Calculated properties

compound  symmetry  functional  enthalpy of formation [eV per atom]
ordered CdS0.25Se0.5Te0.25  Amm2, No. 38  GGA-PBEsol  -0.52
HfZr3Sn2N2  P3m1  r²SCAN  -1.20
SnGe3S8  P1  r²SCAN  -0.40
AcY2Tl3Te6  C2/m, No. 12  GGA-PBEsol  -1.04